First-principles data

1. chalcopyrite GaAlAs2 [I-42d]: HSE volume 23 Å³/atom
2. rhombohedral Ba5Mn2Te2F10 [R-3m]: r2SCAN+U volume 23 Å³/atom